First-principles data

formula & space group & method & electron effective mass [m_e] \\
\hline
In2PSb & I-42d & HSE06 & 0.05 \\